DD-RSH-CAM with spin-orbit coupling gives SnBa3O5 [I4/mcm, #140] a theoretical band gap of 4.30 eV.
the study of adsorption in HSE06+D4 (starting from r2SCAN's structures) gives NbTi4C4(31-2) surface [C2/m, #12] a ΔE_H* (HSE06+D4) of -1.21 eV, a ΔE_N* (HSE06+D4) of -3.38 eV and a ΔE_H* − ΔE_N* at the HSE06-D4 level of 2.17 eV.
r2SCAN predicts that the (0001) surface plane of cuprous phosphate (Cu3PO4) [P-3m1, #164] has an electron affinity Eea calculated with a semilocal XC functional of 4.19 eV and a semilocal ionization energy of 4.91 eV.
r2SCAN+rVV10 gives Ga15PdGe4Sb8Te4(51-1) surface [Cm, #8] a surface energy σ of 0.71 J m⁻².